First-principles data

Calculations on As₂CaRh (Pnma) with r²SCAN+rVV10 yield a spin polarisation of the current, negative for the minority spin of 0.00 %, a root-mean-square Fermi velocity of 4.03 10⁵ m/s, a lowest plasma frequency of any direction of 1.41 eV, a resistivity times mean free path of 23.7 10⁻¹⁶ Ω m², a resistivity times mean free path, along the best axis of 16.0 10⁻¹⁶ Ω m² and a resistivity times mean free path, along the worst axis of 95.6 10⁻¹⁶ Ω m².

Calculations on Al₁₀CaOs₂ (Cmcm) with r²SCAN yield a spin polarisation of the current, negative for the minority spin of 0.00 %, a lowest plasma frequency of any direction of 1.97 eV, a highest plasma frequency of any direction of 2.31 eV, a resistivity times mean free path of 35.6 10⁻¹⁶ Ω m², a resistivity times mean free path, along the best axis of 32.7 10⁻¹⁶ Ω m² and a resistivity times mean free path, along the worst axis of 41.5 10⁻¹⁶ Ω m².

Calculations on Bi2Ge3Te6 (R3m) with r²SCAN+rVV10 yield a spin polarisation of the current, negative for the minority spin of 0.00 %, a root-mean-square Fermi velocity of 2.87 10⁵ m/s, a lowest plasma frequency of any direction of 0.72 eV, a resistivity times mean free path of 225.9 10⁻¹⁶ Ω m², a resistivity times mean free path, along the best axis of 204.0 10⁻¹⁶ Ω m² and a resistivity times mean free path, along the worst axis of 287.8 10⁻¹⁶ Ω m².

Calculations on Se₃Sn (P2₁/m) with r²SCAN+rVV10 yield a spin polarisation of the current, negative for the minority spin of 0.00 %, a root-mean-square Fermi velocity of 3.63 10⁵ m/s, a lowest plasma frequency of any direction of 0.93 eV, a resistivity times mean free path of 119.1 10⁻¹⁶ Ω m², a resistivity times mean free path, along the best axis of 87.7 10⁻¹⁶ Ω m² and a resistivity times mean free path, along the worst axis of 209.3 10⁻¹⁶ Ω m².

Calculations on S₆Sn₅ (C2/m) with r²SCAN+rVV10 yield a spin polarisation of the current, negative for the minority spin of 0.00 %, a root-mean-square Fermi velocity of 5.00 10⁵ m/s, a lowest plasma frequency of any direction of 2.47 eV, a resistivity times mean free path of 30.7 10⁻¹⁶ Ω m², a resistivity times mean free path, along the best axis of 24.2 10⁻¹⁶ Ω m² and a resistivity times mean free path, along the worst axis of 45.0 10⁻¹⁶ Ω m².

Calculations on CaGaN (P4/nmm) with r²SCAN yield a spin polarisation of the current, negative for the minority spin of 0.00 %, a lowest plasma frequency of any direction of 1.94 eV, a highest plasma frequency of any direction of 4.99 eV, a resistivity times mean free path of 25.2 10⁻¹⁶ Ω m², a resistivity times mean free path, along the best axis of 18.4 10⁻¹⁶ Ω m² and a resistivity times mean free path, along the worst axis of 96.7 10⁻¹⁶ Ω m².

Calculations on N₄Sc₃Ti (Cmmm) with r²SCAN yield a spin polarisation of the current, negative for the minority spin of 0.00 %, a lowest plasma frequency of any direction of 4.63 eV, a highest plasma frequency of any direction of 4.77 eV, a resistivity times mean free path of 16.1 10⁻¹⁶ Ω m², a resistivity times mean free path, along the best axis of 15.6 10⁻¹⁶ Ω m² and a resistivity times mean free path, along the worst axis of 16.9 10⁻¹⁶ Ω m².

With r²SCAN, we obtain for SrPd (Cmcm) a spin polarisation of the current, negative for the minority spin of 0.00 %, a lowest plasma frequency of any direction of 1.84 eV, a highest plasma frequency of any direction of 2.15 eV, a resistivity times mean free path of 61.0 10⁻¹⁶ Ω m², a resistivity times mean free path, along the best axis of 46.0 10⁻¹⁶ Ω m² and a resistivity times mean free path, along the worst axis of 81.7 10⁻¹⁶ Ω m².

Calculations on CrB-type CaSi with r²SCAN yield a spin polarisation of the current, negative for the minority spin of 0.00 %, a lowest plasma frequency of any direction of 1.93 eV, a highest plasma frequency of any direction of 3.32 eV, a resistivity times mean free path of 31.0 10⁻¹⁶ Ω m², a resistivity times mean free path, along the best axis of 22.0 10⁻¹⁶ Ω m² and a resistivity times mean free path, along the worst axis of 51.8 10⁻¹⁶ Ω m².

With r²SCAN, we obtain for HfPt₆Ta (P6₃/mmc) a spin polarisation of the current, negative for the minority spin of 0.00 %, a lowest plasma frequency of any direction of 1.99 eV, a highest plasma frequency of any direction of 2.63 eV, a resistivity times mean free path of 29.0 10⁻¹⁶ Ω m², a resistivity times mean free path, along the best axis of 23.5 10⁻¹⁶ Ω m² and a resistivity times mean free path, along the worst axis of 54.1 10⁻¹⁶ Ω m².

Calculations on Au₃Ta (I4/mmm) with r²SCAN yield a spin polarisation of the current, negative for the minority spin of 0.00 %, a lowest plasma frequency of any direction of 4.32 eV, a highest plasma frequency of any direction of 4.40 eV, a resistivity times mean free path of 15.9 10⁻¹⁶ Ω m², a resistivity times mean free path, along the best axis of 15.6 10⁻¹⁶ Ω m² and a resistivity times mean free path, along the worst axis of 16.0 10⁻¹⁶ Ω m².

With r²SCAN+rVV10, we obtain for BiHgLi₂ (F4̄3m) a spin polarisation of the current, negative for the minority spin of 0.00 %, a root-mean-square Fermi velocity of 5.54 10⁵ m/s, a lowest plasma frequency of any direction of 4.66 eV, a resistivity times mean free path of 13.2 10⁻¹⁶ Ω m², a resistivity times mean free path, along the best axis of 13.2 10⁻¹⁶ Ω m² and a resistivity times mean free path, along the worst axis of 13.2 10⁻¹⁶ Ω m².

With r²SCAN+rVV10, we obtain for AsBr₆Cs₂Hg (Fm3̄m) a spin polarisation of the current, negative for the minority spin of 0.00 %, a root-mean-square Fermi velocity of 7.27 10⁵ m/s, a lowest plasma frequency of any direction of 2.76 eV, a resistivity times mean free path of 48.2 10⁻¹⁶ Ω m², a resistivity times mean free path, along the best axis of 48.2 10⁻¹⁶ Ω m² and a resistivity times mean free path, along the worst axis of 48.2 10⁻¹⁶ Ω m².

Calculations on Ge₂Zr (Cmcm) with r²SCAN yield a spin polarisation of the current, negative for the minority spin of 0.00 %, a lowest plasma frequency of any direction of 2.16 eV, a highest plasma frequency of any direction of 4.08 eV, a resistivity times mean free path of 25.3 10⁻¹⁶ Ω m², a resistivity times mean free path, along the best axis of 18.7 10⁻¹⁶ Ω m² and a resistivity times mean free path, along the worst axis of 56.0 10⁻¹⁶ Ω m².

With r²SCAN, we obtain for BeMo (Cmcm) a spin polarisation of the current, negative for the minority spin of 0.00 %, a lowest plasma frequency of any direction of 2.57 eV, a highest plasma frequency of any direction of 3.51 eV, a resistivity times mean free path of 28.9 10⁻¹⁶ Ω m², a resistivity times mean free path, along the best axis of 23.5 10⁻¹⁶ Ω m² and a resistivity times mean free path, along the worst axis of 34.3 10⁻¹⁶ Ω m².

With r²SCAN+rVV10, we obtain for Te₃Ti (P2₁/m) a spin polarisation of the current, negative for the minority spin of 0.00 %, a root-mean-square Fermi velocity of 6.50 10⁵ m/s, a lowest plasma frequency of any direction of 0.80 eV, a resistivity times mean free path of 27.5 10⁻¹⁶ Ω m², a resistivity times mean free path, along the best axis of 13.2 10⁻¹⁶ Ω m² and a resistivity times mean free path, along the worst axis of 298.7 10⁻¹⁶ Ω m².